Relaxed structures from a DFT study of these cases:
- dicarbonyl(methylcyclopentadienyl)(nitrosyl)molybdenum adsorbed on a full inhibitor layer of aniline (bound by aniline → C6H6N* + ½ H2; 4.5 per nm²) on bare TiN(100)
- the reaction Mo(MeCp)(CO)2(NO) → O* + C8H7MoNO2* (Mo(MeCp)(CO)2(NO) = dicarbonyl(methylcyclopentadienyl)(nitrosyl)molybdenum) at a full inhibitor layer of aniline (bound by aniline → C6H6N* + ½ H2; 4.5 per nm²) on bare TiN(100)
- the reaction [C6H6N]* + Mo(MeCp)(CO)2(NO) → [C6H6N]Mo(MeCp)(CO)(NO)* + CO (Mo(MeCp)(CO)2(NO) = dicarbonyl(methylcyclopentadienyl)(nitrosyl)molybdenum) at a full inhibitor layer of aniline (bound by aniline → C6H6N* + ½ H2; 4.5 per nm²) on bare TiN(100)
- dicarbonyl(methylcyclopentadienyl)(nitrosyl)molybdenum adsorbed on a full inhibitor layer of aniline (bound by aniline → C6H6N* + ½ H2; 4.5 per nm²), less one molecule per cell, on bare TiN(100)
- the reaction Mo(MeCp)(CO)2(NO) → O* + C8H7MoNO2* (Mo(MeCp)(CO)2(NO) = dicarbonyl(methylcyclopentadienyl)(nitrosyl)molybdenum) at a full inhibitor layer of aniline (bound by aniline → C6H6N* + ½ H2; 4.5 per nm²), less one molecule per cell, on bare TiN(100)
- the reaction [C6H6N]* + Mo(MeCp)(CO)2(NO) → [C6H6N]Mo(MeCp)(CO)(NO)* + CO (Mo(MeCp)(CO)2(NO) = dicarbonyl(methylcyclopentadienyl)(nitrosyl)molybdenum) at a full inhibitor layer of aniline (bound by aniline → C6H6N* + ½ H2; 4.5 per nm²), less one molecule per cell, on bare TiN(100)

They can include metastable forms and reference structures, such as a clean host or a free molecule. Learned potentials proposed many of the starting structures, and made any amorphous part.

A slab (C50H49MoN88O3Ti80), relaxed in r2SCAN+rVV10 with the first 80 atoms held:
271
Lattice="13.3585 0 0 0 13.3585 0 0 0 30" pbc="T T F"
N 0 0 6
N 6.679 0 6
Ti 4.676 0.668 6
Ti 11.355 0.668 6
N 2.672 1.336 6
N 9.351 1.336 6
Ti 0.668 2.004 6
Ti 7.347 2.004 6
N 5.343 2.672 6
N 12.023 2.672 6
Ti 3.34 3.34 6
Ti 10.019 3.34 6
N 1.336 4.008 6
N 8.015 4.008 6
Ti 6.011 4.676 6
Ti 12.691 4.676 6
N 4.008 5.343 6
N 10.687 5.343 6
Ti 2.004 6.011 6
Ti 8.683 6.011 6
N 0 6.679 6
N 6.679 6.679 6
Ti 4.676 7.347 6
Ti 11.355 7.347 6
N 2.672 8.015 6
N 9.351 8.015 6
Ti 0.668 8.683 6
Ti 7.347 8.683 6
N 5.343 9.351 6
N 12.023 9.351 6
Ti 3.34 10.019 6
Ti 10.019 10.019 6
N 1.336 10.687 6
N 8.015 10.687 6
Ti 6.011 11.355 6
Ti 12.691 11.355 6
N 4.008 12.023 6
N 10.687 12.023 6
Ti 2.004 12.691 6
Ti 8.683 12.691 6
Ti 0 0 8.112
Ti 6.679 0 8.112
N 4.676 0.668 8.112
N 11.355 0.668 8.112
Ti 2.672 1.336 8.112
Ti 9.351 1.336 8.112
N 0.668 2.004 8.112
N 7.347 2.004 8.112
Ti 5.343 2.672 8.112
Ti 12.023 2.672 8.112
N 3.34 3.34 8.112
N 10.019 3.34 8.112
Ti 1.336 4.008 8.112
Ti 8.015 4.008 8.112
N 6.011 4.676 8.112
N 12.691 4.676 8.112
Ti 4.008 5.343 8.112
Ti 10.687 5.343 8.112
N 2.004 6.011 8.112
N 8.683 6.011 8.112
Ti 0 6.679 8.112
Ti 6.679 6.679 8.112
N 4.676 7.347 8.112
N 11.355 7.347 8.112
Ti 2.672 8.015 8.112
Ti 9.351 8.015 8.112
N 0.668 8.683 8.112
N 7.347 8.683 8.112
Ti 5.343 9.351 8.112
Ti 12.023 9.351 8.112
N 3.34 10.019 8.112
N 10.019 10.019 8.112
Ti 1.336 10.687 8.112
Ti 8.015 10.687 8.112
N 6.011 11.355 8.112
N 12.691 11.355 8.112
Ti 4.008 12.023 8.112
Ti 10.687 12.023 8.112
N 2.004 12.691 8.112
N 8.683 12.691 8.112
N -0.001 0.007 10.241
Ti 4.691 0.655 10.227
Ti 11.347 0.656 10.234
N 2.677 1.329 10.248
N 9.353 1.334 10.242
Ti 0.685 2.029 10.215
Ti 7.354 1.987 10.229
N 5.342 2.676 10.24
N 12.015 2.676 10.24
Ti 3.319 3.345 10.228
Ti 9.989 3.369 10.235
Ti 6.055 4.689 10.234
Ti 12.716 4.684 10.218
N 4.007 5.342 10.245
N 10.684 5.347 10.247
Ti 1.962 6.002 10.227
Ti 8.646 6.004 10.222
Ti 4.695 7.333 10.222
Ti 11.383 7.326 10.224
N 2.677 8.006 10.239
N 9.358 8.012 10.248
Ti 0.677 8.69 10.231
Ti 7.347 8.677 10.229
N 12.017 9.349 10.239
N 5.338 9.358 10.241
Ti 3.31 10.031 10.223
Ti 9.99 10.046 10.226
Ti 12.724 11.341 10.221
Ti 6.053 11.368 10.236
N 4.015 12.02 10.246
N 10.689 12.023 10.243
Ti 1.992 12.677 10.228
Ti 8.652 12.678 10.221
N 6.677 0.001 10.259
N 1.338 4.008 10.25
N 8.016 4 10.257
N 0 6.686 10.254
N 6.677 6.685 10.26
N 1.338 10.685 10.257
N 8.014 10.68 10.258
Ti 9.357 1.332 12.24
Ti 5.351 2.653 12.22
Ti 12.029 2.665 12.221
Ti 3.998 5.352 12.24
Ti 2.653 8.029 12.236
Ti 9.347 8.018 12.234
Ti 5.351 9.337 12.219
Ti 12.042 9.342 12.226
Ti 3.997 12.033 12.242
Ti 13.351 13.356 12.229
N 4.651 0.667 12.335
Ti 2.652 1.345 12.275
N 0.658 1.989 12.312
N 7.35 1.984 12.307
N 3.364 3.342 12.338
N 6.01 4.677 12.333
N 12.675 4.664 12.304
Ti 10.681 5.366 12.273
N 8.69 6.022 12.325
N 4.647 7.351 12.323
N 11.35 7.361 12.306
N 0.673 8.695 12.331
N 7.349 8.68 12.332
N 3.359 10.017 12.334
N 10.031 10.001 12.318
N 12.684 11.359 12.346
Ti 10.689 12.038 12.257
N 2 12.7 12.347
N 8.706 12.694 12.325
N 11.361 0.673 12.39
N 10.027 3.342 12.355
N 2.008 6.016 12.359
N 6.014 11.35 12.356
Ti 1.36 3.997 12.49
Ti 8.03 3.991 12.512
Ti -0.001 6.637 12.476
Ti 6.657 6.677 12.508
Ti 1.359 10.699 12.53
Ti 8.05 10.684 12.529
Ti 6.666 13.351 12.54
H 10.792 11.034 14.192
H 3.161 2.022 14.447
H 9.873 2.094 14.444
H 4.925 4.727 14.399
H 2.997 8.604 14.374
N 6.6 0.222 14.501
N 1.23 3.859 14.456
N 7.9 3.911 14.483
N 13.227 6.659 14.475
N 6.541 6.869 14.5
N 8.144 10.712 14.513
N 1.419 10.768 14.521
H 11.079 5.047 14.575
H 5.181 11.296 14.551
H 7.136 1.036 14.795
H 0.625 4.594 14.833
H 7.201 4.578 14.798
H 7.143 7.617 14.836
H 0.618 7.224 14.873
H 7.228 10.617 14.947
H 1.069 11.642 14.908
C 10.934 6.048 15.001
C 2.297 1.77 15.068
C 12.042 6.912 15.126
C 1.282 2.741 15.239
C 10.404 11.366 15.151
C 2.44 8.707 15.305
C 9.421 2.262 15.419
C 4.975 5.213 15.369
H 8.875 5.708 15.454
C 5.814 6.338 15.537
C 1.69 9.88 15.526
C 9.047 11.129 15.454
C 5.239 11.818 15.502
C 8.419 3.241 15.559
C 9.71 6.379 15.579
C 5.959 13.03 15.581
H 3.167 13.289 15.749
H 12.357 11.877 15.838
C 2.349 0.632 15.869
C 11.877 8.074 15.901
H 12.726 8.737 16.031
H 3.202 6.872 16.087
C 11.321 11.732 16.125
C 0.318 2.496 16.238
H 3.686 3.763 16.271
C 9.564 7.547 16.314
C 2.636 7.767 16.306
H 10.665 0.809 16.359
H 12.887 3.225 16.388
C 4.311 4.632 16.443
C 9.908 1.566 16.512
C 10.665 8.378 16.492
H 4.137 10.305 16.544
C 4.658 11.251 16.632
C 6.018 0.303 16.841
C 1.388 0.416 16.849
C 5.908 6.866 16.844
H 8.622 7.78 16.791
C 1.225 10.089 16.842
C 8.665 11.309 16.804
H 6.561 1.238 16.928
C 7.977 3.527 16.871
C 0.374 1.36 17.025
H 7.227 4.298 17.018
H 6.512 7.752 17.01
H 10.578 9.275 17.093
H 0.65 10.982 17.054
H 7.628 11.144 17.08
C 10.929 11.878 17.448
H 10.986 4.456 17.458
H 13.03 6.22 17.517
H 1.463 12.912 17.497
C 2.131 7.979 17.583
C 4.452 5.15 17.725
H 12.976 1.214 17.789
C 9.433 1.833 17.791
C 1.445 9.162 17.846
C 9.588 11.663 17.771
C 5.253 6.276 17.909
C 4.739 11.885 17.866
C 8.479 2.835 17.96
C 5.417 13.101 17.953
H 11.648 12.139 18.216
C 11.684 4.602 18.27
C 12.747 5.539 18.306
H 2.301 7.244 18.358
H 9.802 1.265 18.636
H 3.944 4.686 18.562
H 4.281 11.44 18.74
H 1.055 9.359 18.838
H 9.257 11.766 18.798
H 5.484 0.259 18.904
H 5.372 6.704 18.898
H 8.112 3.079 18.952
O 8.276 6.597 19.309
C 11.676 3.899 19.511
C 0.033 5.413 19.576
N 9.41 6.466 19.581
O 11.813 9.24 19.686
H 10.988 3.115 19.79
C 11.565 8.12 19.791
H 0.888 5.98 19.915
Mo 11.169 6.189 19.922
C 12.736 4.396 20.318
H 0.489 3.064 21.551
C 13.135 3.885 21.663
C 10.918 6.38 21.872
H 12.276 3.508 22.218
H 0.255 4.661 22.259
O 10.801 6.431 23.017

A slab (C42H42N87Ti80), relaxed in r2SCAN+rVV10 with the first 80 atoms held:
251
Lattice="13.3585 0 0 0 13.3585 0 0 0 27.5" pbc="T T F"
N 0 0 6
N 6.679 0 6
Ti 4.676 0.668 6
Ti 11.355 0.668 6
N 2.672 1.336 6
N 9.351 1.336 6
Ti 0.668 2.004 6
Ti 7.347 2.004 6
N 5.343 2.672 6
N 12.023 2.672 6
Ti 3.34 3.34 6
Ti 10.019 3.34 6
N 1.336 4.008 6
N 8.015 4.008 6
Ti 6.011 4.676 6
Ti 12.691 4.676 6
N 4.008 5.343 6
N 10.687 5.343 6
Ti 2.004 6.011 6
Ti 8.683 6.011 6
N 0 6.679 6
N 6.679 6.679 6
Ti 4.676 7.347 6
Ti 11.355 7.347 6
N 2.672 8.015 6
N 9.351 8.015 6
Ti 0.668 8.683 6
Ti 7.347 8.683 6
N 5.343 9.351 6
N 12.023 9.351 6
Ti 3.34 10.019 6
Ti 10.019 10.019 6
N 1.336 10.687 6
N 8.015 10.687 6
Ti 6.011 11.355 6
Ti 12.691 11.355 6
N 4.008 12.023 6
N 10.687 12.023 6
Ti 2.004 12.691 6
Ti 8.683 12.691 6
Ti 0 0 8.112
Ti 6.679 0 8.112
N 4.676 0.668 8.112
N 11.355 0.668 8.112
Ti 2.672 1.336 8.112
Ti 9.351 1.336 8.112
N 0.668 2.004 8.112
N 7.347 2.004 8.112
Ti 5.343 2.672 8.112
Ti 12.023 2.672 8.112
N 3.34 3.34 8.112
N 10.019 3.34 8.112
Ti 1.336 4.008 8.112
Ti 8.015 4.008 8.112
N 6.011 4.676 8.112
N 12.691 4.676 8.112
Ti 4.008 5.343 8.112
Ti 10.687 5.343 8.112
N 2.004 6.011 8.112
N 8.683 6.011 8.112
Ti 0 6.679 8.112
Ti 6.679 6.679 8.112
N 4.676 7.347 8.112
N 11.355 7.347 8.112
Ti 2.672 8.015 8.112
Ti 9.351 8.015 8.112
N 0.668 8.683 8.112
N 7.347 8.683 8.112
Ti 5.343 9.351 8.112
Ti 12.023 9.351 8.112
N 3.34 10.019 8.112
N 10.019 10.019 8.112
Ti 1.336 10.687 8.112
Ti 8.015 10.687 8.112
N 6.011 11.355 8.112
N 12.691 11.355 8.112
Ti 4.008 12.023 8.112
Ti 10.687 12.023 8.112
N 2.004 12.691 8.112
N 8.683 12.691 8.112
N -0.001 0.006 10.232
Ti 4.702 0.657 10.227
Ti 11.354 0.667 10.225
N 2.684 1.331 10.237
N 9.352 1.336 10.235
Ti 0.686 2.034 10.21
Ti 7.347 2.001 10.232
N 12.016 2.682 10.237
Ti 3.327 3.354 10.23
Ti 9.987 3.367 10.222
Ti 6.051 4.678 10.234
Ti 12.727 4.692 10.224
N 4.009 5.342 10.247
N 10.682 5.349 10.25
Ti 1.967 5.996 10.228
Ti 8.638 6.014 10.233
Ti 4.71 7.324 10.223
Ti 11.375 7.337 10.226
N 2.681 8.006 10.241
Ti 0.67 8.674 10.227
Ti 7.352 8.68 10.229
N 5.336 9.359 10.244
N 12.014 9.35 10.237
Ti 3.304 10.035 10.235
Ti 9.983 10.03 10.224
Ti 12.733 11.333 10.219
Ti 6.05 11.369 10.223
N 4.014 12.021 10.246
N 10.688 12.023 10.243
Ti 1.991 12.676 10.218
Ti 8.64 12.687 10.216
N 6.677 0.006 10.261
N 5.34 2.677 10.252
N 1.341 4.008 10.254
N 8.015 4.006 10.262
N -0.001 6.685 10.26
N 6.678 6.682 10.256
N 9.356 8.008 10.252
N 1.337 10.68 10.258
N 8.014 10.684 10.255
Ti 2.684 1.349 12.229
Ti 9.363 1.347 12.218
Ti 12.023 2.661 12.216
Ti 10.682 5.354 12.235
Ti 2.667 8.031 12.22
Ti 12.036 9.346 12.223
Ti 5.355 9.356 12.227
Ti 3.995 12.024 12.241
Ti 10.689 12.032 12.223
Ti 13.353 13.355 12.216
N 0.655 1.993 12.293
N 7.349 1.999 12.304
Ti 5.356 2.651 12.263
N 3.355 3.327 12.347
N 6.001 4.672 12.322
N 12.68 4.684 12.327
Ti 3.998 5.33 12.255
N 2.019 6.006 12.337
N 4.667 7.366 12.31
N 11.336 7.351 12.341
Ti 9.337 8.025 12.263
N 0.674 8.671 12.311
N 7.345 8.678 12.305
N 10.035 10.029 12.332
N 5.997 11.36 12.344
N 12.677 11.364 12.349
N 2.006 12.705 12.331
N 8.71 12.702 12.322
N 4.663 0.664 12.359
N 11.357 0.672 12.388
N 10.04 3.345 12.358
N 8.687 6.022 12.363
N 3.339 10.021 12.379
Ti 1.339 3.968 12.521
Ti 8.015 4 12.534
Ti 13.351 6.669 12.511
Ti 1.338 10.684 12.529
Ti 8.04 10.685 12.512
Ti 6.654 13.351 12.535
Ti 6.644 6.69 12.554
H 1.636 1.137 14.211
H 3.832 6.538 14.222
H 5.401 3.56 14.324
H 9.997 8.788 14.363
N 6.824 0.078 14.493
N 1.261 3.802 14.479
N 8.066 3.807 14.509
H 11.854 4.672 14.516
N 6.513 6.667 14.512
N 0.028 6.854 14.509
N 7.937 10.51 14.463
N 1.067 10.698 14.508
H 7.712 0.533 14.697
H 3.312 9.259 14.741
H 0.214 11.206 14.724
H 0.585 7.655 14.8
H 7.265 11.167 14.849
H 8.976 4.009 14.913
H 1.041 4.715 14.867
H 7.429 6.781 14.943
H 4.306 12.615 14.91
C 1.595 1.505 15.229
C 5.834 3.145 15.233
C 4.211 6.195 15.179
C 9.32 8.652 15.206
C 8.261 9.563 15.394
C 1.347 2.869 15.48
C 7.207 3.341 15.479
C 11.971 5.136 15.49
C 5.586 6.309 15.46
C 12.794 6.277 15.604
C 2.783 9.422 15.676
C 1.6 10.184 15.667
C 6.293 12.978 15.673
C 4.964 12.532 15.775
H 2.242 5.863 15.923
H 3.925 2.552 15.993
H 10.482 7.057 16.028
H 1.884 12.897 15.994
C 4.979 2.668 16.214
C 3.295 5.859 16.167
C 9.653 7.729 16.192
C 1.703 0.575 16.251
H 10.816 3.644 16.488
C 11.402 4.548 16.609
C 7.539 9.477 16.605
C 7.664 3.057 16.781
C 1.194 3.237 16.835
C 5.983 6.031 16.785
H 4.243 8.383 16.839
H 6.701 10.147 16.759
C 7.092 12.921 16.833
H 8.124 13.249 16.767
C 13.013 6.787 16.902
C 3.318 8.946 16.863
C 0.973 10.423 16.91
H 0.057 11.007 16.93
H 8.711 3.225 17.015
H 7.037 6.079 17.025
H 0.294 7.657 17.021
H 3.435 11.745 17.048
C 4.462 12.077 16.985
H 0.971 4.27 17.073
C 8.96 7.691 17.393
C 5.455 2.388 17.489
C 3.707 5.596 17.462
C 1.577 0.965 17.577
C 7.896 8.574 17.585
C 6.801 2.601 17.763
C 5.067 5.683 17.757
C 1.316 2.307 17.852
C 11.604 5.08 17.878
C 12.419 6.204 18.008
C 6.581 12.473 18.036
C 2.689 9.191 18.079
C 1.511 9.935 18.089
C 5.259 12.047 18.123
H 2.987 5.334 18.228
H 9.243 6.982 18.16
H 4.783 2.013 18.25
H 1.677 0.239 18.375
H 7.326 8.547 18.508
H 11.156 4.617 18.748
H 7.19 2.395 18.754
H 5.42 5.464 18.758
H 1.2 2.636 18.879
H 7.223 12.445 18.91
H 12.598 6.632 18.988
H 3.112 8.81 19
H 1.002 10.136 19.026
H 4.852 11.687 19.06

A slab (C50H49MoN88O3Ti80), relaxed in r2SCAN+rVV10 with the first 80 atoms held:
271
Lattice="13.3585 0 0 0 13.3585 0 0 0 30" pbc="T T F"
N 0 0 6
N 6.679 0 6
Ti 4.676 0.668 6
Ti 11.355 0.668 6
N 2.672 1.336 6
N 9.351 1.336 6
Ti 0.668 2.004 6
Ti 7.347 2.004 6
N 5.343 2.672 6
N 12.023 2.672 6
Ti 3.34 3.34 6
Ti 10.019 3.34 6
N 1.336 4.008 6
N 8.015 4.008 6
Ti 6.011 4.676 6
Ti 12.691 4.676 6
N 4.008 5.343 6
N 10.687 5.343 6
Ti 2.004 6.011 6
Ti 8.683 6.011 6
N 0 6.679 6
N 6.679 6.679 6
Ti 4.676 7.347 6
Ti 11.355 7.347 6
N 2.672 8.015 6
N 9.351 8.015 6
Ti 0.668 8.683 6
Ti 7.347 8.683 6
N 5.343 9.351 6
N 12.023 9.351 6
Ti 3.34 10.019 6
Ti 10.019 10.019 6
N 1.336 10.687 6
N 8.015 10.687 6
Ti 6.011 11.355 6
Ti 12.691 11.355 6
N 4.008 12.023 6
N 10.687 12.023 6
Ti 2.004 12.691 6
Ti 8.683 12.691 6
Ti 0 0 8.112
Ti 6.679 0 8.112
N 4.676 0.668 8.112
N 11.355 0.668 8.112
Ti 2.672 1.336 8.112
Ti 9.351 1.336 8.112
N 0.668 2.004 8.112
N 7.347 2.004 8.112
Ti 5.343 2.672 8.112
Ti 12.023 2.672 8.112
N 3.34 3.34 8.112
N 10.019 3.34 8.112
Ti 1.336 4.008 8.112
Ti 8.015 4.008 8.112
N 6.011 4.676 8.112
N 12.691 4.676 8.112
Ti 4.008 5.343 8.112
Ti 10.687 5.343 8.112
N 2.004 6.011 8.112
N 8.683 6.011 8.112
Ti 0 6.679 8.112
Ti 6.679 6.679 8.112
N 4.676 7.347 8.112
N 11.355 7.347 8.112
Ti 2.672 8.015 8.112
Ti 9.351 8.015 8.112
N 0.668 8.683 8.112
N 7.347 8.683 8.112
Ti 5.343 9.351 8.112
Ti 12.023 9.351 8.112
N 3.34 10.019 8.112
N 10.019 10.019 8.112
Ti 1.336 10.687 8.112
Ti 8.015 10.687 8.112
N 6.011 11.355 8.112
N 12.691 11.355 8.112
Ti 4.008 12.023 8.112
Ti 10.687 12.023 8.112
N 2.004 12.691 8.112
N 8.683 12.691 8.112
N 13.354 0.006 10.237
Ti 4.698 0.652 10.228
N 2.673 1.331 10.241
Ti 0.654 1.998 10.242
Ti 7.359 2.002 10.239
N 5.34 2.675 10.245
Ti 10.003 3.334 10.229
Ti 3.307 3.352 10.223
Ti 6.049 4.683 10.226
Ti 12.736 4.68 10.226
N 4.006 5.341 10.246
N 10.687 5.338 10.241
Ti 1.96 6.004 10.219
Ti 8.638 5.992 10.216
Ti 4.703 7.327 10.216
Ti 11.382 7.331 10.215
N 2.679 8.009 10.234
N 9.36 8.01 10.236
Ti 0.67 8.685 10.219
Ti 7.351 8.674 10.216
N 5.339 9.357 10.239
N 12.018 9.36 10.245
Ti 3.316 10.034 10.218
Ti 10 10.059 10.214
N 1.333 10.684 10.247
Ti 6.057 11.367 10.219
Ti 12.71 11.383 10.235
N 4.005 12.023 10.247
Ti 1.951 12.69 10.22
N 6.682 0.005 10.26
Ti 11.376 0.646 10.261
N 9.359 1.33 10.274
N 12.018 2.675 10.26
N 1.338 3.999 10.257
N 8.016 3.999 10.257
N 6.678 6.681 10.257
N 13.357 6.684 10.255
N 8.019 10.683 10.25
N 10.688 12.028 10.263
Ti 8.674 12.694 10.251
Ti 2.655 1.343 12.239
Ti 5.35 2.662 12.228
Ti 4.008 5.352 12.238
Ti 10.692 5.353 12.217
Ti 2.67 8.019 12.217
Ti 9.346 8.006 12.216
Ti 5.346 9.343 12.222
Ti 12.027 9.335 12.225
Ti 3.999 12.022 12.231
N 4.653 0.664 12.343
N 11.384 0.702 12.268
N 0.689 2.006 12.328
N 3.361 3.338 12.32
N 10.02 3.351 12.302
N 5.99 4.682 12.342
N 12.695 4.7 12.326
N 2.018 6.022 12.324
N 8.7 6.021 12.328
N 4.642 7.347 12.319
N 11.332 7.346 12.323
N 0.674 8.679 12.308
N 7.357 8.675 12.288
N 3.356 10.011 12.337
N 10.04 9.996 12.318
N 5.999 11.341 12.334
N 12.675 11.337 12.312
N 2.011 12.697 12.318
N 8.669 12.669 12.271
Ti 9.309 1.367 12.402
N 7.339 2.014 12.355
Ti 12.038 2.672 12.358
Ti 1.377 4.017 12.537
Ti 6.642 6.703 12.539
Ti 13.338 6.692 12.524
Ti 8.038 10.648 12.523
Ti 1.363 10.665 12.495
Ti 10.692 11.997 12.511
Ti 6.639 13.307 12.538
Ti 8.015 4.034 12.556
Ti 0.017 13.338 12.745
H 3.093 1.856 14.294
O 9.331 1.103 14.365
O 12.004 2.753 14.405
H 9.804 8.387 14.384
N 1.338 10.723 14.435
N 10.626 12.488 14.386
N 1.464 3.995 14.492
N 8.114 4.247 14.5
H 11.66 4.871 14.502
N 13.308 6.938 14.49
N 6.548 7.073 14.467
H 2.806 8.436 14.513
N 8.117 10.54 14.461
O 13.329 13.185 14.466
N 6.674 13.29 14.505
H 4.833 11.311 14.634
H 6.169 2.427 14.746
H 4.834 5.007 14.66
H 8.754 5.011 14.708
H 7.183 7.827 14.718
H 0.856 11.588 14.703
C 10.184 0.26 14.84
H 7.419 0.58 14.767
H 0.558 7.702 14.777
H 7.667 11.386 14.802
H 1.014 4.819 14.887
C 11.952 1.811 15.166
C 2.54 1.938 15.229
C 9.375 8.643 15.352
C 1.766 3.089 15.473
C 11.814 5.312 15.477
C 2.423 8.804 15.464
C 8.58 9.793 15.51
C 1.698 10.003 15.53
C 4.939 5.607 15.563
C 12.682 6.407 15.592
C 5.829 6.694 15.575
C 5.178 11.692 15.593
C 6.142 12.717 15.636
C 6.491 2.882 15.68
C 7.517 3.838 15.665
H 3.394 0.128 15.989
Mo 11.826 0.164 15.96
C 2.802 1.006 16.221
H 10.319 6.973 16.273
C 9.733 7.862 16.44
H 10.622 3.84 16.457
H 3.271 7.17 16.512
C 11.257 4.707 16.593
C 2.743 8.101 16.61
H 3.681 4.313 16.703
C 4.326 5.18 16.731
H 4.008 10.288 16.693
H 5.059 1.817 16.846
C 1.338 3.296 16.803
C 6.01 7.374 16.796
H 6.665 8.235 16.817
C 8.235 10.14 16.832
C 1.345 10.466 16.813
C 4.709 11.105 16.759
C 5.879 2.519 16.866
C 7.884 4.421 16.895
H 8.628 5.21 16.899
C 12.912 6.92 16.886
H 0.81 11.403 16.858
C 6.616 13.097 16.91
H 7.395 0.485 16.967
H 0.768 4.191 17.033
H 0.182 7.791 17.003
H 7.622 11.015 16.986
H 9.095 1.78 17.2
H 9.564 12.14 17.437
C 2.366 1.227 17.521
H 11.894 10.825 17.64
C 9.37 8.219 17.732
C 10.514 12.585 17.689
C 1.66 2.397 17.804
C 11.749 11.884 17.798
C 11.518 5.204 17.866
C 4.562 5.827 17.939
C 2.386 8.574 17.868
C 8.634 9.384 17.918
C 10.726 0.6 17.99
C 12.343 6.32 17.996
C 5.402 6.937 17.957
C 1.683 9.773 17.959
C 5.139 11.544 18.007
C 9.684 1.661 18.111
C 6.294 3.055 18.079
C 7.293 4.022 18.079
C 6.097 12.55 18.071
C 12.738 12.843 18.13
C 12.116 0.751 18.243
H 2.611 0.519 18.303
H 10.144 2.626 18.324
H 0.435 12.67 18.273
H 12.606 1.683 18.473
H 9.666 7.6 18.569
H 11.08 4.737 18.74
H 1.35 2.608 18.821
H 4.097 5.464 18.847
H 2.65 8.008 18.753
H 8.991 1.439 18.928
H 5.586 7.471 18.883
H 8.342 9.699 18.914
H 1.395 10.17 18.927
H 4.746 11.086 18.907
H 5.807 2.757 19
H 7.597 4.495 19.007
H 12.543 6.737 18.977
H 6.473 12.894 19.029
